Simulation summary

Compound, Space group, Theory, Result
BaZnBiF, P4/nmm, r²SCAN+rVV10, mean Bader charge (Ba) 1.53 e; mean Bader charge (Zn) 0.29 e; mean Bader charge (Bi) -0.95 e; mean Bader charge (F) -0.87 e
NbMnRu2, P4/mmm, r²SCAN, nearest neighbours (Mn–Ru) 2.68 Å; nearest neighbours (Nb–Ru) 2.69 Å
AcNiReO6, P312, r²SCAN+U, Curie temperature 1.0 K; mean field temperature 2.0 K; Curie Weiss temperature 2.0 K; magnon bandwidth 0.84 meV
K7BaY2B15O30, R32, r²SCAN, elastic constant (C11) 69.8 GPa; elastic constant (C12) 44.7 GPa; elastic constant (C13) 44.6 GPa; elastic constant (C33) 86.4 GPa; elastic constant (C44) 33.5 GPa; elastic constant (C14) 19.4 GPa